Calculated properties

Within r2SCAN, a Ga atom (bonded to 5 O; to 4 O without the defect; 2.38 Å from the defect) at interstitial H (charge -1; as a hydroxyl; nearest metals Ga at 2.4 Å, In at 2.8 Å, In at 2.8 Å, Ga at 2.9 Å and Zn at 2.9 Å) in low-density amorphous InGaZnO4 (5.53 g/cm³) (remark: such values missed their lab check; a learned potential made the glass; it may ionize in a larger cell; metals trap two of the electrons, and in HSE06 such forms are almost never as stable as charge +1; includes a lasting rearrangement of the glass) is found to have a nuclear quadrupole coupling constant C_Q of ⁷¹Ga of 21.1 MHz and an EFG asymmetry parameter η of 0.15.